Computed values

CaAlSiO4F [C2/c], Ge substituting for Al, 1 in 6
functional: optB88-vdW+U
net magnetic moment of the simulation cell (spin only): 0.999 Bohr magnetons
largest local spin magnetic moment μ_spin: 0.370 Bohr magnetons

Al3GaIn3N7 [Cm, #8], neutral native N interstitial, supercell size: 42 atoms
functional: r²SCAN
net magnetic moment of the simulation cell (spin only): 1 Bohr magnetons
largest local spin magnetic moment μ_spin: 0.251 Bohr magnetons

Zn3MnTe4 [P-42m, #111], Bi replacing Te, 1 out of 16
functional: r²SCAN
net magnetic moment of the simulation cell (spin only): 0.998 Bohr magnetons
largest local spin magnetic moment μ_spin: 4.300 Bohr magnetons

Ni2LaO4 [C2/c, #15], Mg replacing La, 1 out of 4
functional: r²SCAN
net magnetic moment of the simulation cell (spin only): 5 Bohr magnetons
largest local spin magnetic moment μ_spin: 0.669 Bohr magnetons

Ti2BiNaO6 [P4mm, #99], Sn replacing Bi, 1 out of 4
functional: r²SCAN
net magnetic moment of the simulation cell (spin only): 1 Bohr magnetons
largest local spin magnetic moment μ_spin: 0.200 Bohr magnetons

ordered InSe0.875S0.125 [P3m1, #156], neutral F interstitial, supercell size: 48 atoms
functional: rVV10
remark: doubtful: the moment doesn't fit the electron count, so bands are partly filled on this k-mesh
net magnetic moment of the simulation cell (spin only): 0.555 Bohr magnetons
largest local spin magnetic moment μ_spin: 0.043 Bohr magnetons

K2HTiF7 [P21/m], Bi substituting for Ti, 1 in 4
functional: r2SCAN+D3(BJ)
remark: doubtful: it relaxed to a cell whose proportions differ from the given one's by over 8%
net magnetic moment of the simulation cell (spin only): 1 Bohr magnetons
largest local spin magnetic moment μ_spin: 0.175 Bohr magnetons

Nb4Ta3N7 [P3m1, #156], Bi replacing Ta (site 3 of 3), x_Bi = 16.7%
functional: AM05
net magnetic moment of the simulation cell (spin only): 0.003 Bohr magnetons
largest local spin magnetic moment μ_spin: 0.000 Bohr magnetons